{"compound": "Co", "space_group": "#194", "system": "random substitution of cobalt by phosphorus, defect-to-lattice-site ratio 6.2:100, initial spin moments aligned parallel, no thermal displacements, directional average", "method": "r2SCAN + Kubo-Greenwood on PBEsol geometries", "remark": "not checked against measurements; functionals differ widely on it; this functional tends to overestimate metals' moments", "spin-resolved residual resistivity for spin aligned with the starting magnetization [uOhm cm]": 91, "ρ_0↓ (↓ = spin antiparallel to the starting moments) [uOhm cm]": 190}
{"compound": "amorphous FeSi2", "system": "melt-quenched, begun with parallel moments, atoms at rest", "method": "PBEsol + Kubo-Greenwood", "remark": "this method missed its lab check on glasses; the true value may be far higher, owing to localization; it may even be an insulator; such Si-rich glasses come out far too low; functionals differ widely on it; a learned potential made the glass", "residual resistivity of one spin channel alone (spin parallel to the starting moments) [μΩ cm]": 1600, "residual resistivity of one spin channel alone (spin antiparallel to the starting moments) [μΩ cm]": 1600}